Simulation summary

compound  space group  system  functional  remark  result
PbSiCl6  C2  -  PBE+D3(BJ)  -  minimum first-shell coordination distance d_min of Cl 2.212 Å; longest Cl bond length in the first coordination shell 2.255 Å
Pt8Bi2Te  P4/mmm  at 3 GPa  LDA (VWN)  -  calculated E_g 0.0 eV
Si2SSe3  C2  lattice fixed to that of Ge2SSe3  GGA-PBEsol  -  conduction-band effective mass 0.50 m₀
WMoSe2Te2  P3m1  +0.75% strain applied along the [11-20] axis  HSE06 hybrid DFT  -  calculated lowest direct band-gap energy E_dir 1.562 eV
Ni3Pd  Pmmn  treated as non-magnetic  DFT-LDA  doubtful: it includes the strain energy of another functional's geometry  E − E(FM start) 47.25 meV per Ni atom
LaScSb  I4/mmm  -  PET-OMAD-S (machine-learned potential)  -  formation energy -0.9 eV/atom
rubidium aluminate  Fd-3m  -  r2SCAN meta-GGA  doubtful  hole eff. mass (directional harmonic avg.) 1.753 m₀
GeSi3O8  P2/m  +2% biaxial strain in the (001) plane, other dimensions held  GGA-PBE  -  conduction-band effective mass 0.38 m₀
Ga4PAs3  P3m1  under 4.5 GPa pressure  GGA-PBE  -  a 3.927 Å; c 12.95 Å; density 5.133 g/cm^3; mean nearest-neighbor separation 2.399 Å; minimum first-shell coordination distance d_min of Ga 2.353 Å; longest Ga bond length in the first coordination shell 2.446 Å
hexagonal diamond Si  P63/mmc  +2.4% uniaxial strain along [0001]  r2SCAN meta-GGA  -  average Poisson strain -0.314 %
rutile-type tantalum(IV) oxide  -  -  DFT-LDA  -  near-Fermi-level density of states (DOS, window half-width ≈ 0.2 eV) 0.396 states/eV per atom
Ti3C2Ge  P63/mmc  -  GGA-PBE  -  mean atomic volume 12 Å³ per atom
InSc4N5  R-3m  -  PET-OMAD-S (machine-learned potential)  -  Voigt–Reuss–Hill shear modulus 129.5 GPa; VRH Young's modulus 318.6 GPa; elastic stiffness coefficient c11 395.7 GPa; elastic stiffness coefficient c12 106.0 GPa; elastic stiffness coefficient c13 97.73 GPa; elastic stiffness coefficient c33 378.8 GPa
arsenic(II) sulfide  P63/mmc  -  DFT-LDA  doubtful: it includes the strain energy of another functional's geometry  energy difference ΔE with respect to the P21/c phase 277.5 meV/atom
TaMnCoAl  F-43m  -  PW91  -  calculated E_g 0.2 eV
SnCdS2  P4mm  under 0.5 GPa pressure  DFT-LDA  -  mean magnitude of the group velocity on the Fermi surface 4.333 10⁵ m/s